DFT results

formula & symmetry & system & theory & remark & result \\
\hline
Zn2SO4 & P2/c & -0.75% biaxial strain in the (001) plane & PBE+D3(BJ) & - & reciprocal of the direction-averaged inverse hole effective mass 0.668 m_e; elastic strain energy 0.384 meV per atom; mean in-plane stress σ$_{∥}$ (positive = tensile) -0.588 GPa \\
rhombohedral ordered Cd$_{0.5}$Zn$_{0.5}$SnO$_{3}$ & R3 & +1.2% [0001]/[11$\bar{2}$0] shear strain & DFT-PBE & doubtful & reciprocal of the direction-averaged inverse hole effective mass 2.546 m_e \\
monoclinic scandium lead tantalum oxide ScPb$_{2}$TaO$_{6}$ & C2/m & - & DFT-PBE & - & reciprocal of the direction-averaged inverse hole effective mass 0.765 m_e \\
matlockite (PbFCl) & P4/nmm & pressurized to 4 GPa & AM05 & - & reciprocal of the direction-averaged inverse hole effective mass 0.865 m_e \\
rhombohedral indium aluminum nitride InAl$_{5}$N$_{6}$ & R3 & - & DFT-PBE & - & reciprocal of the direction-averaged inverse hole effective mass 0.908 m_e \\
hexagonal GaBNAs & P$\bar{6}$m2 & - & DFT (LDA) & - & reciprocal of the direction-averaged inverse hole effective mass 0.195 m_e \\
MoSSe & P-6m2 & - & DFT (LDA) & - & reciprocal of the direction-averaged inverse hole effective mass 0.802 m_e \\
tetragonal tin zinc oxide Sn$_{3}$ZnO$_{4}$ & P4mm & - & PBE+D3(BJ) & - & reciprocal of the direction-averaged inverse hole effective mass 0.945 m_e \\
CrI2 & P21 & +4.5% biaxial strain in the (010) plane & r²SCAN+D3(BJ) & doubtful & reciprocal of the direction-averaged inverse hole effective mass 2.165 m_e \\
pyrochlore lanthanum hafnium oxide & - & - & DFT-PBE & doubtful & reciprocal of the direction-averaged inverse hole effective mass 1.347 m_e \\
hexagonal aluminum indium oxide AlInO$_{3}$ & P6$_{3}$/mmc & - & DFT-r2SCAN & - & reciprocal of the direction-averaged inverse hole effective mass 1.468 m_e \\
Si3Ge3N8 & Pm & +1% biaxial strain in the (001) plane, other dimensions held & DFT-PBE & - & reciprocal of the direction-averaged inverse hole effective mass 1.267 m_e; mean in-plane stress σ$_{∥}$ (positive = tensile) 4.634 GPa \\
tetragonal ordered In$_{0.6}$Al$_{0.4}$As & I$\bar{4}$m2 & - & DFT-PBEsol & - & reciprocal of the direction-averaged inverse hole effective mass 0.073 m_e \\
orthorhombic potassium lanthanum hafnium oxide KLaHf$_{2}$O$_{6}$ & Amm2 & - & SCAN & - & reciprocal of the direction-averaged inverse hole effective mass 1.372 m_e \\
MgSiO3 & Cm & - & DFT-PBE & doubtful & reciprocal of the direction-averaged inverse hole effective mass 1.560 m_e \\
monoclinic Ba$_{2}$As$_{2}$O$_{5}$ & P2$_{1}$/c & - & MS2 & doubtful & reciprocal of the direction-averaged inverse hole effective mass 3.268 m_e \\